DFT results

formula	symmetry	case	functional	remark	result
Cu$_{2}$HgSnSTe$_{2}$Se	Cm, No. 8	-	PET-OMat-S (machine-learned potential)	-	volume 27.3 Å³ per atom
In$_{4}$AlPAs$_{4}$	R3m, No. 160	ε = -3% along [11$\bar{2}$0], all other strain components zero	PBEsol	without LO-TO splitting	highest zone-center phonon 362 cm⁻¹
L21 Fe$_{2}$MnGa	Fm$\bar{3}$m, No. 225	-	rMS-RPBEl	not the ground state	magnetic moment 1.42 μB per atom
Sc2TeSe	R3m	-	r²SCAN	-	volume 22.7 Å³ per atom